Simulation summary

HSEsol gives the (010) Ba3Mg2As4 surface in C2/m (t_film = 6.8 Å) (remark: doubtful: the gap is so narrow that the bands may be crossed or inverted) a calculated smallest direct gap of 0.096 eV. SevenNet-0 (machine-learned potential) predicts that TaNb2HfO8 in Pmmm has an elastic Debye temperature of 395.6 K. GFN1-xTB (tight binding) predicts that Si2CGe in Pmc21 has a density of states within about 0.4 eV of the Fermi level of 0.064 states/eV per atom. optB88-vdW gives Mg substituting for Li in Li2VGeO5 in P4/nmm (12.5% Mg) a calculated widest gap near the Fermi level of 2.128 eV and a calculated gap between filled and empty levels of 0.000 eV. rev-vdW-DF2 gives Zn_{Sc}^0 in LaScZn4 in F-43m (24-atom simulation cell) a density of states within about 0.4 eV of the Fermi level of 0.669 states/eV per atom. HSE12s predicts that the (100) Ta3Pd surface in Cmmm (t_film = 8.6 Å) has a density of states within about 0.2 eV of the Fermi level of 0.808 states/eV per atom. GGA-PBEsol predicts that Co7ReFe8 in Cmmm (intermediate pair configuration) (remark: doubtful) has an interaction energy of the pair (negative for attraction) of -0.054 eV. r²SCAN predicts that Pt2Cu5Zn in Pbam has a density of states within about 0.4 eV of the Fermi level of 0.233 states/eV per atom. HSE06 gives the (100) surface of YCu2Si2 in I4/mmm (7.9 Å film) a calculated band gap of 0.00 eV. optPBE-vdW gives the (100) Ag2HgGeSe4 surface in I-42m (t_film = 11.8 Å) a calculated band gap of 0.76 eV. r²SCAN gives Sc_{Al} (site 1 of 2) in D022 titanium trialuminide (1/27 substitution) a substitution energy of 0.57 eV. r²SCAN gives the (010) Ga4N2PAs surface in Cm (t_film = 7.1 Å) a surface energy of 0.24 J/m². HSE06 predicts that Al substituting for Si in Hf2PdSi2 in Immm (1 in 16) has a density of states within about 0.4 eV of the Fermi level of 0.417 states/eV per atom. GGA-PBEsol predicts that Ta2RuCoSi2 in R-3m has a density of states within about 0.4 eV of the Fermi level of 0.700 states/eV per atom. r²SCAN gives a (10-10)-cut slab of KCoCl3 (thickness ≈ 12 Å, indices referred to the ordered cell, Rb substituted for the outermost K) a largest spin moment on one atom of 2.611 μB. GGA-PBEsol predicts that Pb_{Al} in TiSi2-type RuAl2 (1/32 substitution) has a substitution energy of 3.24 eV. HSE06 predicts that the (11-20) AgZn2Ga surface in R3m (t_film = 8.7 Å) (remark: doubtful) has a density of states within about 0.2 eV of the Fermi level of 0.252 states/eV per atom. r²SCAN predicts that the (100) In5GaAs2Sb4 surface in C2 (t_film = 6.7 Å) has a surface energy of 0.51 J/m². r²SCAN gives the (010) Rb2TiF5 surface in Immm (t_film = 12.6 Å) a surface energy of 0.49 J/m². LDA gives ordered Ni3Sn0.5Ge0.5Se4 in Imm2 a density of states within about 0.4 eV of the Fermi level of 0.837 states/eV per atom. HSE06 gives the (10-10) CoPt5 surface in P-62m (t_film = 8.2 Å) (remark: doubtful: it includes the strain energy of another functional's geometry) a surface energy of 1.68 J/m². HSE06 gives the (001) surface of Cs2PbBrI3 in Immm (9.5 Å film) an ionization energy of 5.40 eV. PET-OMAD-S (machine-learned potential) gives In2Ga6As2Bi5Sb in Fmm2 a formation energy of -0.01 eV per atom. r²SCAN gives Cu2SiTe3 in Imm2 a lattice constant a of 4.232 Å, a lattice constant b of 12.50 Å, a lattice constant c of 5.906 Å, a density of 5.721 g/cm³, a mean distance to the nearest neighbour of 2.538 Å and a shortest distance between two atoms of 2.520 Å. When Cu2SiTe3 (cubic or tetragonal) is measured, the density is 5.47 g/cm³ (300 K).